DFT results

At the r²SCAN level, an interstitial Cl atom in ferroelectric orthorhombic ZrO2 shows a chlorine Bader net charge at a total defect charge of -4 of -0.70 e.